Relaxed structures from a DFT study of the etch step (*Si)(*SiH)2Si(OCH3) + H2O(g) → (*Si)(*SiH)Si(OCH3)(OH) + *SiH2 (H2O breaking the Si-Si chain bond) on Si(110), with one H on each top Si atom

They can include metastable forms, forms that only their symmetry keeps from distorting, and reference structures, such as a clean host or a free molecule. Many lattices were held, and may come from another functional. Learned potentials proposed many of the starting structures, and made any amorphous part.

A slab (1 C, 28 H, 2 O and 60 Si atoms), relaxed in r2SCAN+rVV10 with the first 24 atoms held:
91
Lattice="11.531 0 0 0 10.8715 0 0 0 25" pbc="T T F"
H 0 0.874 6
H 3.844 0.874 6
H 7.687 0.874 6
H 1.922 3.203 6
H 5.766 3.203 6
H 9.609 3.203 6
H 0 6.31 6
H 3.844 6.31 6
H 7.687 6.31 6
H 1.922 8.639 6
H 5.766 8.639 6
H 9.609 8.639 6
Si 0 0 7.214
Si 3.844 0 7.214
Si 7.687 0 7.214
Si 1.922 4.077 7.214
Si 5.766 4.077 7.214
Si 9.609 4.077 7.214
Si 0 5.436 7.214
Si 3.844 5.436 7.214
Si 7.687 5.436 7.214
Si 1.922 9.513 7.214
Si 5.766 9.513 7.214
Si 9.609 9.513 7.214
Si 0.011 1.37 9.117
Si 3.845 1.358 9.133
Si 7.684 1.363 9.122
Si 1.93 2.723 9.124
Si 5.766 2.722 9.138
Si 9.608 2.711 9.125
Si 3.846 6.796 9.13
Si 7.682 6.789 9.137
Si 11.525 6.789 9.121
Si 1.914 8.144 9.116
Si 5.766 8.155 9.125
Si 9.607 8.154 9.127
Si 0.017 0.034 11.042
Si 7.689 0.011 11.04
Si 1.929 4.075 11.045
Si 9.599 4.064 11.043
Si 3.849 5.429 11.046
Si 11.519 5.414 11.024
Si 1.915 9.497 11.028
Si 5.765 9.523 11.034
Si 9.631 9.559 11.013
Si 3.826 10.852 11.042
Si 5.756 4.065 11.078
Si 7.688 5.425 11.061
Si 11.514 6.791 12.912
Si 7.739 6.857 12.92
Si 1.925 8.083 12.904
Si 5.792 8.154 12.933
Si 9.645 8.222 12.922
Si 3.792 1.277 12.998
Si 7.67 1.362 12.967
Si 11.523 1.415 12.957
Si 5.704 2.644 12.968
Si 1.936 2.732 12.973
Si 9.572 2.756 12.997
Si 3.892 6.769 12.971
Si 0.045 0.02 14.827
Si 0.027 5.454 14.824
Si 1.866 9.409 14.8
Si 9.649 9.587 14.85
Si 1.945 4.137 14.856
Si 9.607 4.163 14.894
Si 3.915 5.446 14.924
Si 5.773 9.47 14.865
Si 3.787 10.704 14.883
Si 7.674 10.847 14.858
Si 8.08 5.939 15.04
Si 5.381 3.596 15.094
H 6.792 5.896 15.77
H 8.86 6.98 15.759
O 4.411 2.534 15.908
O 6.775 3.588 15.993
H 0.031 6.343 16.027
H 1.795 8.554 16.025
H 0.111 0.849 16.07
H 7.66 0.84 16.09
H 7.107 2.689 16.141
H 1.817 3.291 16.077
H 9.628 3.311 16.121
H 3.875 6.343 16.119
H 5.827 8.574 16.061
H 9.72 8.786 16.102
H 3.643 0.42 16.233
C 4.187 2.698 17.304
H 3.83 3.709 17.535
H 3.423 1.98 17.609
H 5.105 2.512 17.87
